Computed values

Crystal, Symmetry, Method, Formation energy per atom [eV/atom]
TmCu₃I₃Cl₃, #162, r2SCAN, -1.17